DFT results

Hf3ZrSi4Se2S2 (space group I4mm) was studied in PBEsol, where its E_form equals -1.18 eV per atom.